Calculated properties

Task: estimate the HSE06 + SOC result for holes in rock-salt InN (space group Fm-3m).
Answer: S (300 K, doping 1e+18 cm⁻³) 771 μV/K, S (300 K, doping 1e+19 cm⁻³) 573 μV/K, S (300 K, doping 1e+20 cm⁻³) 374 μV/K and S (300 K, doping 1e+21 cm⁻³) 176 μV/K

Q: What does r²SCAN+U give for orthorhombic MnYO3 (space group No. 62) (T = 600 K)?
A: The size of cubic forces relative to harmonic forces in per cent for classical thermal motion is 21, the four-phonon share of heat-carrying phonon scattering in per cent is 10 and the percentage contribution of tunneling to thermal conductivity is 23.

Task: estimate the r²SCAN+rVV10 result for monoclinic BiSbF8 (space group No. 11).
Answer: percent change in lattice parameter a per 1% change in volume 0.52, percentage b-axis strain at 1% volumetric strain 0.33 and Δc/c (%) per 1% ΔV/V 0.17

Q: What does r²SCAN+U and HSE06 give for CrZrF6 (space group I4/mmm)?
A: The ν of the strongest IR band is 515 cm⁻¹, the integrated molar absorption coefficient of the strongest IR band is 1779 km/mol, the total IR intensity is 3126 km/mol and the highest polar longitudinal optical phonon frequency is 660 cm⁻¹.

Q: What does r2SCAN give for monoclinic BiTeO4 (space group No. 5)?
A: The dominant Raman mode frequency is 153 cm⁻¹, the strongest Raman peak area as % of total spectral area is 8, the absolute Raman efficiency of the dominant peak is 290 ×10⁻⁹ per cm per sr, the spectrally integrated Raman efficiency (all bands) is 3600 ×10⁻⁹ per cm per sr and the average electronic dielectric constant is 5.31.

Task: estimate the r2SCAN result for monoclinic PdPrKO3 (space group No. 12) (T = 300 K).
Answer: median v_g of heat-carrying phonons along the direction of lowest κ 1.7 km s⁻¹ and median relaxation time τ of the heat carriers in the most thermally resistive direction 14 ps

Q: What does HSE06 + SOC give for CB electrons in orthorhombic TiYNaO4 (space group No. 57)?
A: The S (300 K, doping 1e+18 cm⁻³) is -563 μV/K, the S (300 K, doping 1e+19 cm⁻³) is -365 μV/K, the S (300 K, doping 1e+20 cm⁻³) is -171 μV/K and the S (300 K, doping 1e+21 cm⁻³) is -28 μV/K.

Q: What does r2SCAN give for monoclinic BiGdSr2O6 (space group No. 14)?
A: The Sr RMS displacement per axis at 0 K is 0.042 Å, the Gd RMS displacement per axis at 0 K is 0.030 Å, the Bi RMS displacement per axis at 0 K is 0.026 Å and the O RMS displacement per axis at 0 K is 0.061 Å.

Task: estimate the HSE06 result for the P 2p3/2 core level of VP2O7 (space group P21).
Answer: binding energy E_B (E_VBM = 0) 130.71 eV

Q: What does HSE06 + SOC give for electrons in AgTaF6 (space group P42/mcm) (remark: The electrons are so heavy that they may hop rather than move in bands, which the calculation assumes)?
A: The S (300 K, doping 1e+18 cm⁻³) is -622 μV/K, the S (300 K, doping 1e+19 cm⁻³) is -426 μV/K, the S (300 K, doping 1e+20 cm⁻³) is -247 μV/K and the S (300 K, doping 1e+21 cm⁻³) is -129 μV/K.

Task: estimate the r²SCAN + SOC result for holes in tetragonal WSc2O6 (space group No. 136).
Answer: S (600 K, doping 1e+18 cm⁻³) 678 μV/K, S (600 K, doping 1e+19 cm⁻³) 480 μV/K, S (600 K, doping 1e+20 cm⁻³) 284 μV/K and S (600 K, doping 1e+21 cm⁻³) 110 μV/K

Q: What does HSE06 + SOC give for CB electrons in monoclinic AlRb6Sb3 (space group No. 11)?
A: The S (900 K, doping 1e+18 cm⁻³) is -461 μV/K, the S (900 K, doping 1e+19 cm⁻³) is -284 μV/K and the S (900 K, doping 1e+20 cm⁻³) is -137 μV/K.

Task: estimate the HSE06 + SOC result for holes in Ba5B4O10F2 (space group C2/c) (remark: The holes are so heavy that they may hop rather than move in bands, which the calculation assumes).
Answer: S (900 K, doping 1e+18 cm⁻³) 773 μV/K, S (900 K, doping 1e+19 cm⁻³) 575 μV/K, S (900 K, doping 1e+20 cm⁻³) 376 μV/K and S (900 K, doping 1e+21 cm⁻³) 179 μV/K

Q: What does r²SCAN + SOC give for triclinic Ag4CaF6 (space group No. 1) (remark: The undoped crystal's own electrons and holes change the coefficient by 10 μV/K or more up to 10¹⁸ per cm³ at 600 K and up to 10¹⁹ at 900 K, and the second set's often at heavier doping and lower temperature too. Those values, of which some even have their sign reversed, hang on the gap, and on giving electrons and holes the same relaxation time. r2SCAN usually makes a gap too narrow. HSE06 gives these bands a gap of 2.35 eV; The holes are so heavy that they may hop rather than move in bands, which the calculation assumes)?
A: The intrinsic Seebeck coefficient along the direction of highest electrical conductivity at 600 K is -826 μV/K, the intrinsic Seebeck coefficient along the direction of highest electrical conductivity at 900 K is -576 μV/K, the zero-doping Seebeck coefficient at 600 K in the second most conductive principal direction is -781 μV/K, the zero-doping Seebeck coefficient at 900 K in the second most conductive principal direction is -539 μV/K, the undoped Seebeck coefficient along the third-best conducting direction at 600 K is -839 μV/K and the undoped Seebeck coefficient along the third-best conducting direction at 900 K is -572 μV/K.

Task: estimate the r2SCAN result for ZrSnO4 (space group C2/c) (at 300 K).
Answer: lattice thermal conductivity κ_L 6.6 W/m-K, κ_lat without phonon-isotope scattering 6.6 W/m-K, phonon thermal conductivity κ_ph in grains of size 100 nm 4.7 W/m-K, thermal diffusivity due to phonons 2.4 mm²/s, volumetric heat capacity at constant volume 2.72 MJ/(m³ K) and heat-capacity-weighted anharmonic linewidth (% of frequency) 2.4

Task: estimate the HSE06 + SOC result for holes in monoclinic SnY4Te4 (space group No. 12).
Answer: S (600 K, doping 1e+18 cm⁻³) -51 μV/K, S (600 K, doping 1e+19 cm⁻³) -48 μV/K, S (600 K, doping 1e+20 cm⁻³) -6 μV/K and S (600 K, doping 1e+21 cm⁻³) 30 μV/K